Calculated properties

Within r2SCAN+rVV10, one Ne atom in glassy InGaZnO4 (at one cell's bottleneck, in a ring of 2 Ga, 2 In, 1 Zn and 5 O atoms, centred 1.46 Å from the nearest atom of the undisturbed glass, closest contact Ne to O 2.22 Å, at the transition state) (remark: a learned potential made the glass; bonds of the glass change; the top is approximate, as no saddle converged) is found to have a Bader topological charge of Ne of -0.06 e, a largest shift in position of a host atom of 1.02 angstrom and a distortion energy of the glass matrix of 1.25 eV.